| formula | space group | theory | result |
|---|---|---|---|
| monoclinic NbSnF7 | No. 11 | r2SCAN+rVV10 | F 2p orbital occupancy per atom 5.5; occupied F 2p band center relative to the valence band maximum -3.75 eV |
| InSbSeS2 | P21/m | r2SCAN+rVV10 | In 5s orbital occupancy per atom 1.0; occupied In 5s band center relative to the valence band maximum -6.11 eV; In 5p orbital occupancy per atom 1.5; Sb 5s orbital occupancy per atom 1.9; occupied Sb 5s band center relative to the valence band maximum -8.15 eV; Sb 5p orbital occupancy per atom 2.4 |
| Ba2NiPtO6 | P-3m1 | r2SCAN+U | Ba 5p orbital occupancy per atom 5.9; occupied Ba 5p band center relative to the valence band maximum -11.29 eV; Ni 3d orbital occupancy per atom 8.0; occupied Ni 3d band center relative to the valence band maximum -3.99 eV; Pt 5d orbital occupancy per atom 7.6; occupied Pt 5d band center relative to the valence band maximum -3.64 eV |
| orthorhombic GaPd9La2 | No. 65 | r2SCAN meta-GGA | La 5d orbital occupancy per atom 1.8; centre of gravity of the occupied La 5d states with respect to the Fermi energy -2.81 eV; La 4f orbital occupancy per atom 0.2; centre of gravity of the occupied La 4f states with respect to the Fermi energy -2.18 eV; Pd 4d orbital occupancy per atom 9.3; centre of gravity of the occupied Pd 4d states with respect to the Fermi energy -2.75 eV |
| monoclinic La4SbAs2P | No. 10 | r2SCAN+rVV10 | La 5d orbital occupancy per atom 1.9; La 4f orbital occupancy per atom 0.2; centre of gravity of the occupied La 4f states with respect to the Fermi energy -1.18 eV; Sb 5s orbital occupancy per atom 1.5; centre of gravity of the occupied Sb 5s states with respect to the Fermi energy -8.30 eV; Sb 5p orbital occupancy per atom 3.8 |
| orthorhombic Ga5Zn6Ca3 | No. 59 | r2SCAN meta-GGA | Zn 3d orbital occupancy per atom 10; centre of gravity of the occupied Zn 3d states with respect to the Fermi energy -7.61 eV; Ga 4s orbital occupancy per atom 1.5; centre of gravity of the occupied Ga 4s states with respect to the Fermi energy -6.36 eV; Ga 4p orbital occupancy per atom 3.2; centre of gravity of the occupied Ga 4p states with respect to the Fermi energy -2.63 eV |
| Cs2PbYbCl6 | Fm-3m | r2SCAN+rVV10 | Yb 5d orbital occupancy per atom 1.1; occupied Yb 5d band center relative to the valence band maximum -6.06 eV; Yb 4f orbital occupancy per atom 13.9; occupied Yb 4f band center relative to the valence band maximum -0.03 eV; Cl 3p orbital occupancy per atom 5.5; occupied Cl 3p band center relative to the valence band maximum -5.66 eV |
| trigonal MoAl2F9 | No. 164 | r2SCAN+U | Al 3p orbital occupancy per atom 0.5; occupied Al 3p band center relative to the valence band maximum -6.22 eV; Mo 4d orbital occupancy per atom 3.8; occupied Mo 4d band center relative to the valence band maximum -2.42 eV; F 2p orbital occupancy per atom 5.7; occupied F 2p band center relative to the valence band maximum -4.68 eV |